Simulation summary

Task: estimate the LAK on r²SCAN geometries result for an O atom (bonded to 1 Ga and 3 Zn; 3.11 Å from the defect) at interstitial H (charge -1; as a hydroxyl; nearest metals Zn at 2.4 Å, Zn at 2.5 Å, In at 2.7 Å, In at 3.0 Å and Zn at 3.1 Å) in a-In–Ga–Zn–O with cation ratio In:Ga:Zn = 5:1:3 (remark: such values missed their lab check; a learned potential made the glass; it may ionize in a larger cell; metals trap two of the electrons, and in HSE06 such forms are almost never as stable as charge +1).
Answer: quadrupole coupling C_Q of ¹⁷O -1.91 MHz